Calculated properties

wurtzite Zn0.67Mg0.33O with Sr on 16.7% of the cation sites (stress-free, one quasi-random Zn24Mg16Sr8O48 cell, single domain) was studied in r2SCAN meta-GGA (remark: the same calculation in r2SCAN+rVV10 missed its lab check), where its piezoelectric constant d33 equals 19.1 pm/V, its piezoelectric constant d31 equals -9.0 pm/V, its piezoelectric constant d15 equals -15.2 pm/V and its piezoelectric constant d33,f of a clamped film (along c) equals 8.95 pm/V.
wurtzite ZnO in which Na replaces 8.33% of the cations and 4.17% of the O sites are left vacant for charge compensation (stress-free, one quasi-random Zn44Na4O46 cell, single domain) was studied in DFT-LDA (remark: the same calculation in r2SCAN+rVV10 missed its lab check), where its piezoelectric constant d33 equals 12.9 pm/V, its piezoelectric constant d31 equals -6.5 pm/V, its piezoelectric constant d15 equals -15.5 pm/V and its piezoelectric constant d33,f of a clamped film (along c) equals 6.39 pm/V.
Within r2SCAN meta-GGA, polar orthorhombic (Pca21) ZrO2 with Ca on 6.25% of the cation sites and Ta on 12.5% of the cation sites (stress-free, one quasi-random Zr26Ta4Ca2O64 cell, single domain, axis 1 the long one and 3 along the polarization as counted from fluorite) (remark: not checked against measurements) is found to have a piezoelectric constant d33 of -1.6 pm/V, a piezoelectric constant d31 of -5.3 pm/V, a piezoelectric constant d32 of -2.8 pm/V, a piezoelectric constant d15 of -2.9 pm/V, a piezoelectric constant d24 of 13.6 pm/V and a piezoelectric constant d33,f of a clamped film (along c) of -3.86 pm/V.
polar orthorhombic (Pca21) Hf0.5Zr0.5O2 with Na on 6.25% of the cation sites and compensating vacancies on 4.69% of the O sites (stress-free, one quasi-random Hf15Zr15Na2O61 cell, single domain, axis 1 the long one and 3 along the polarization as counted from fluorite) was studied in HSE06 hybrid DFT (remark: not checked against measurements), where its piezoelectric constant d33 equals -0.2 pm/V, its piezoelectric constant d31 equals 8.1 pm/V, its piezoelectric constant d32 equals -7.2 pm/V, its piezoelectric constant d15 equals 7.1 pm/V, its piezoelectric constant d24 equals 12.4 pm/V and its piezoelectric constant d33,f of a clamped film (along c) equals -0.71 pm/V.
Within HSE06 hybrid DFT, Sc,V-codoped polar orthorhombic Hf₀.₅Zr₀.₅O₂ (Pca2₁) with 9.38% Sc and 9.38% V on the cation sites (stress-free, one quasi-random Hf13Zr13Sc3V3O64 cell, single domain, axis 1 the long one and 3 along the polarization as counted from fluorite) (remark: not checked against measurements; uncertain, as one strain is very soft; functionals disagree widely) is found to have a piezoelectric constant d33 of -0.9 pm/V.